Calculated properties

Task: estimate the MACE-MPA-0 (machine-learned potential) result for Zr2IrZn (P21/m).
Answer: isotropic shear modulus μ (Hill approximation) 44.35 GPa, E_Hill 118.7 GPa, ν_H 0.338, polycrystalline longitudinal sound velocity 4.332 km s⁻¹, polycrystalline transverse sound velocity 2.145 km s⁻¹ and elastic-constant Debye temperature T_D 268.9 K

Q: What does PET-MAD-S 1.6 (machine-learned potential) give for hexagonal TiIrGe (P-6m2)?
A: The isotropic shear modulus μ (Hill approximation) is 53.45 GPa, the E_Hill is 144.2 GPa, the elastic stiffness c11 is 296.5 GPa, the elastic stiffness c12 is 216.3 GPa, the elastic stiffness c13 is 50.95 GPa and the elastic stiffness c33 is 255.8 GPa.

Q: What does MACE-MPA-0 (machine-learned potential) give for orthorhombic Fe5Pt4Ni7 (Pmmm)?
A: The isotropic shear modulus μ (Hill approximation) is 91.62 GPa, the E_Hill is 238.8 GPa and the ν_H is 0.304.

Q: What does SOGGA11 give for Sc2AsPO6 (R3m)?
A: The isotropic shear modulus μ (Hill approximation) is 16.77 GPa, the E_Hill is 46.51 GPa, the elastic stiffness c11 is 143.8 GPa, the elastic stiffness c12 is 76.53 GPa, the elastic stiffness c13 is 41.25 GPa and the elastic stiffness c33 is 70.66 GPa.